Computed values

Crystal	Symmetry	System	Theory	Remark	Formation energy [eV]
Cl$_4$Cs$_2$F$_2$Se	I4/mmm	neutral Cs vacancy defect (VCs), 36-atom cell, from the pure elements	r²SCAN	-	5.5
FeMn$_3$Si$_4$	R3	neutral Si vacancy defect (VSi) (next to 1 Fe, 6 Mn and 6 Si), 32-atom cell, from the pure elements	rSCAN	doubtful: it includes the strain energy of another functional's geometry	1.9
KSe$_2$Tl	I4/mcm	neutral K vacancy defect (VK), 32-atom cell, from the pure elements	r2SCAN-L	doubtful: it includes the strain energy of another functional's geometry	3.3
Al$_4$C$_6$HfZr$_2$	R$\bar{3}$m	neutral C vacancy defect (VC) (next to 3 Al and 3 Zr), 52-atom cell, from the pure elements	PET-MAD-S 1.6 (machine-learned potential)	-	1.1
SiSn$_3$Zr$_5$	P6$_3$/mcm	neutral Si on the Sn site (SiSn), 36-atom cell, from the pure elements	HSE	doubtful: it includes the strain energy of another functional's geometry	0.0
LaPt2Al3	P6/mmm	neutral Pt vacancy, 36-atom cell, from the pure elements	TM	doubtful: it includes the strain energy of another functional's geometry	2.4
YHfCoAs2	P63mc	neutral As-on-Co antisite, 30-atom cell, from the pure elements	GGA-PBEsol	-	2.3
Ge2Bi2STe4	R3m	neutral Te vacancy (next to 3 Bi), 36-atom cell, from the pure elements	r²SCAN	doubtful: it includes the strain energy of another functional's geometry	1.4
In3Ga3Al2P8	P-4	neutral Al vacancy (site 2 of 2), 32-atom cell, from the pure elements	GGA-PBEsol	-	4.7
AgAu$_3$	Cmmm	neutral Ag vacancy defect (VAg), 32-atom cell, Au-rich	HSE	doubtful: it includes the strain energy of another functional's geometry	0.5
CuIr$_9$V$_2$	P4/mmm	neutral Ir vacancy defect (Va$_{Ir}$) (site 3 of 4), 48-atom cell, from the pure elements	GGA-PBEsol	-	2.9
AcHLiSb	P3m1	neutral Ac interstitial (Ac$_{i}$), 32-atom cell, from the pure elements	r2SCAN+D4	-	6.7
As$_3$GeTe$_3$Y$_8$	R$\bar{3}$m	neutral Y vacancy defect (VY) (6-fold site), 30-atom cell, from the pure elements	PET-OMat-S (machine-learned potential)	-	2.7
AgBiSn	R$\bar{3}$m	neutral Sn vacancy defect (VSn), 24-atom cell, from the pure elements	vdW-DF-cx	doubtful: it includes the strain energy of another functional's geometry	1.4
Ti2HfNb2C5	R3m	neutral Nb-on-Ti antisite (site 2 of 2), 40-atom cell, from the pure elements	GGA-PBEsol	-	0.4
Hf$_2$RhRu	Fm$\bar{3}$m	neutral Ru vacancy defect (VRu), 32-atom cell, from the pure elements	r²SCAN	-	2.0
Al$_3$As$_2$P	I$\bar{4}$m2	neutral Al vacancy defect (VAl) (next to 4 As), 30-atom cell, from the pure elements	r²SCAN	-	4.6
La$_3$Pt$_7$Rh$_2$	C2/m	neutral Pt vacancy defect (VPt) (6-fold site), 36-atom cell, from the pure elements	HSE	doubtful: it includes the strain energy of another functional's geometry	2.3
N$_2$Nb$_3$	R$\bar{3}$c	neutral N vacancy defect (VN), 40-atom cell, Nb-rich	optB88-vdW	doubtful: it includes the strain energy of another functional's geometry	-0.1
Au$_2$Ba$_6$IrPt	R3	neutral Ba vacancy defect (VBa) (site 1 of 2), 30-atom cell, from the pure elements	HSE	doubtful: it includes the strain energy of another functional's geometry	2.2
Al$_2$Ga$_2$MgO$_8$Zn	Imm2	neutral Ga on the Al site (GaAl), 28-atom cell, from the pure elements	GGA-PBEsol	-	2.9
Sb$_2$Sc$_3$Te	P6$_3$/mmc	neutral Te on the Sc site (TeSc) (next to 6 Sb), 48-atom cell, from the pure elements	r2SCAN+SOC	doubtful: it includes the strain energy of another functional's geometry	5.2
Ge$_6$SSe$_4$Te	P1	neutral Ge vacancy defect (VGe) (site 6 of 6), 24-atom cell, from the pure elements	vdW-DF2	doubtful: it includes the strain energy of another functional's geometry	0.1
IMo$_3$S$_3$	R$\bar{3}$	neutral S interstitial (S$_{i}$), 28-atom cell, from the pure elements	HSE	doubtful: it includes the strain energy of another functional's geometry	1.8
copper(III) fluoride (CuF$_3$)	-	neutral F vacancy defect (VF) in a sheet, 32-atom cell, F-rich	SevenNet-0 (machine-learned potential)	-	0.8
F$_6$Fr$_2$Ni	Fm$\bar{3}$m	neutral H at an interstitial site (H$_{i}$), 36-atom cell, from the pure elements	r²SCAN	doubtful: the cell's symmetry or starting geometry may have kept it from a lower structure	2.2
HfPt3S3Se5	Cm	neutral Pt vacancy (site 2 of 3), 24-atom cell, from the pure elements	rVV10	doubtful: it relaxed to a cell whose proportions differ from the given one's by over 8%	3.1
AuCa$_2$Cu$_3$Ge$_4$	P$\bar{4}$m2	neutral Au on the Ge site (AuGe) (site 1 of 3), 30-atom cell, from the pure elements	PET-OMat-S (machine-learned potential)	-	0.0
Ge$_4$NiPd$_3$	Pm	neutral Pd vacancy defect (VPd) (site 3 of 3), 32-atom cell, from the pure elements	SevenNet-l3i5 (machine-learned potential)	-	1.5
CuKMgS$_2$	P2/c	neutral Cu vacancy defect (VCu), 40-atom cell, from the pure elements	TM	doubtful: it includes the strain energy of another functional's geometry	1.2
WZn$_6$	Fm$\bar{3}$m	neutral W vacancy defect (VW), 28-atom cell, Zn-rich	LDA	-	2.4
In3Ga3S8	Imm2	neutral Ga vacancy (6-fold site), 28-atom cell, from the pure elements	HSE	doubtful: it includes the strain energy of another functional's geometry	-0.7